- Ga-Zn-O in the amorphous phase (Ga:Zn at. ratio 2:1), Ga atom (neighbours O at 1.84, 1.91, 1.91, 1.96 and 2.06 Å; nearest metal Zn at 2.82 Å; 4.31 Å from the defect) at an O vacancy holding one H (charge 0; as H on metal; the missing O was bonded to 2 Ga and 1 Zn; nearest metals Ga at 1.7 Å, Ga at 1.9 Å, Zn at 2.0 Å, Zn at 3.1 Å and Ga at 3.3 Å): r²SCAN (remark: not checked against measurements; a learned potential made the glass; it may ionize in a larger cell; this method's Ga and In couplings were 30 to 70% too small in two measured radicals; the isotropic part lacks core polarization; this form is never the stable one in HSE06) ⁶⁹Ga isotropic HFC constant 108 MHz, ⁶⁹Ga principal hyperfine coupling (smallest in magnitude) 105 MHz, principal ⁶⁹Ga hyperfine coupling constant of intermediate magnitude 105 MHz, principal ⁶⁹Ga hyperfine coupling constant of largest magnitude 113 MHz